Simulation summary

formula	system	method	remark	result
Si-O cleavage in Si(C₆H₅)(OH)₂-OSiH₃, a model cluster for a low-k film or a monolayer of silane, by HF(aq) accompanied by H₃O⁺	associative mechanism, 3 additional explicit waters, preformed etchant complex at 1 mol/L	LC-ωPBE-D3(BJ)/SMD//B3LYP-D4	this method missed its lab check; in ωB97M-V/SMD it lies below a neighboring minimum, so is no barrier from that side	Gibbs energy of the fourth transition state relative to the separated reactants (Si-O breaks, 25 °C) 42.8 kJ/mol
an extra Rh atom in amorphous GeS2	mean over cells' lowest sites	r2SCAN	not checked against measurements; a learned potential made the glass; the guest binds to a flaw of the glass in some cells	transition level above valence band (+1/0) 0.63 eV; transition level above valence band (0/-1) 0.74 eV
surface reaction CH₃N* → CH₃* + N* over η2-CuAl(001) (Al/Cu termination, b < c < a setting)	-	rev-vdW-DF2	-	C-N distance in the transition state (breaking bond) 2.09 Å; magnitude of the transition state's imaginary frequency (rigid slab) 565 cm-1; net Bader charge on the adsorbate in the transition state -1.78 e; zero-point correction to the forward barrier -0.11 eV
Ir(CF₃C(O)CC(CF₃)O)* on Ir(100)	-	rev-vdW-DF2	-	net Bader charge on the adsorbate -0.87 e; work function change on adsorption (one adsorbate per 1.86 nm²) 0.05 eV; highest harmonic wavenumber of the adsorbate 1385 cm-1